{"formula": "HfTi3O8", "sg": "C222", "case": "-1.2% uniaxial strain along [010]", "xc": "LDA", "longest distance from Ti to its first shell of neighbours [Å]": 2.021, "mean transverse strain [%]": 0.353}
{"formula": "orthorhombic TiVO4", "sg": "Cmmm", "case": "+0.5% (010) biaxial strain", "xc": "GGA-PBEsol", "longest distance from Ti to its first shell of neighbours [Å]": 1.993, "strain normal to the (010) plane [%]": -0.192}
{"formula": "orthorhombic TiSi", "sg": "Cmmm", "case": "+3% (010) biaxial strain", "xc": "GGA-PBEsol", "longest distance from Ti to its first shell of neighbours [Å]": 2.765, "strain normal to the (010) plane [%]": -4.665}